1. KAgNpBr6 (P-31c): HSE06 calculated band gap 2.4 eV
2. NaMnS2 (Pmn21): r2SCAN unsigned quadrupole coupling constant (QCC) of Mn 9.79 MHz, maximum manganese nuclear quadrupole resonance (NQR) frequency 2.73 MHz
3. MgGa14Sn (Amm2): r2SCAN avg. Bader vol. (Mg) 7.3 Å3, avg. Bader vol. (Ga) 19.7 Å3, avg. Bader vol. (Sn) 25.8 Å3
4. Ca2NiPtP2 (Pmc21): r2SCAN Fermi-level DOS projected onto Ca 3d orbitals (per eV per Ca atom) 0.052, Fermi-level DOS projected onto Ni 3d orbitals (per eV per Ni atom) 0.22, Fermi-level DOS projected onto Pt 5d orbitals (per eV per Pt atom) 0.057, Fermi-level DOS projected onto P 3p orbitals (per eV per P atom) 0.090
5. MnPd2Zn (I4/mmm): r2SCAN enthalpy of formation -0.6 eV per atom
6. Fr4KP4 (Cm): r²SCAN+rVV10 shifted to the HSE06 gap n(0) 2.88, high-frequency relative permittivity 8.28, real refractive index (589 nm) 2.59, Δn (long-wavelength limit) 0.800, birefringence at 589 nm 0.411, lowest photon energy with direct absorption coefficient α_dir ≥ 1 μm⁻¹ 0.77 eV
7. Ag4As (I4/m): r2SCAN elastic stiffness C16 -7.4 GPa
8. PbAs2Se4 (R-3m): r²SCAN+rVV10 calculated min. direct gap 0.62 eV, calculated SOC-corrected band gap 0.52 eV